DFT results

Q: What does r²SCAN give for an As_2O≡Ga• centre near the interface of Al2O3 on Ga-terminated GaAs(001) (0.8 Å into the GaAs from interface 1, the upper cation-terminated (001) face of GaAs against Al2O3, total charge 0, reaction: among the atoms of Ga-H + H′2, a step that breaks Al-H and H-H and forms Ga-H and H-H) (remark: one path at one site in one model; a more direct path may be much lower; a doubtful saddle; no saddle lies above both ends; not checked against measurements)?
A: The saddle-point energy measured from the neutral passivated site and a gas-phase H2 molecule at infinite separation is 1.67 eV.

Q: What does RPBE give for an Al2=O• dangling bond near the a-Al2O3/1L MoS2 interface (1.6 Å into the amorphous Al2O3 from interface 1, total charge 0, reaction: O-H + H′2 → O-H′ + HH′) (remark: one path at one site in one model; an end point may not be fully relaxed; more than one step, with one saddle converged; not checked against measurements)?
A: The saddle-point energy measured from the neutral passivated site and a gas-phase H2 molecule at infinite separation is 1.71 eV.